First-principles data

Q: What does MACE-MPA-0 (machine-learned potential) give for Ba2HfSi2O8 (P4bm, #100) (remark: without LO-TO splitting)?
A: The highest phonon wavenumber at q = 0 (without LO–TO splitting) is 1017 cm-1.

Q: What does MACE-MPA-0 (machine-learned potential) give for Cd2ZnTe3 (Imm2, #44) (under uniaxial strain of -0.75% in the [001] direction)?
A: The energy difference ΔE with respect to the unstrained lattice is 0.137 meV per atom and the axial stress under uniaxial loading (tensile positive) is -0.169 GPa.

Q: What does DFT-LDA give for ordered Sn0.5Ge0.5Se0.75Te0.25 (P4/mmm, #123) (external pressure of 1 GPa)?
A: The V/N is 24.3 A^3/atom.

Task: estimate the GGA-PBEsol result for ZrWMo (Imma, #74).
Answer: calculated bandgap energy 0.00 eV

Task: estimate the GGA-PBE result for anatase (titania) (ε_biax = -3% in the (001) plane).
Answer: energy difference ΔE with respect to the unstrained lattice 16.83 meV per atom and average in-plane stress (tensile positive) -7.570 GPa

Task: estimate the GGA-PBE result for ordered YPtP0.5Sb0.5 (R3m, #160).
Answer: lowest Γ-point phonon frequency excluding acoustic modes (imaginary reported as negative) 29.59 cm-1

Task: estimate the PW91 result for 2H-gallium antimonide.
Answer: V/N 30.3 A^3/atom

Q: What does DFT-LDA give for SrHgOTe (Cmcm, #63) (remark: doubtful: the gap is so narrow that the bands may be crossed or inverted)?
A: The calculated bandgap energy is 0.03 eV.